Simulation summary

| Compound | System | Functional | Length of the shortest bond between central B and ligand Br [angstrom] | Largest B–Br separation between centre and ligand [angstrom] | B–P distance [angstrom] | Smallest bromine–boron–bromine angle [deg] | Largest Br–B–Br bond angle [deg] | Smallest Br–B–P valence angle [deg] |
|---|---|---|---|---|---|---|---|---|
| gaseous BBr3(PMe3)⁺ | doublet, cation of: tribromo(trimethylphosphine)boron | ωB97X-D3(BJ) | 1.921 | 2.034 | 1.934 | 86 | 117 | 111 |